Computed values

According to PBEsol, Cu in Fm-3m has a bulk modulus B0 of 166 GPa. Measurements on Cu (Fm-3m) find a bulk modulus of 131 GPa.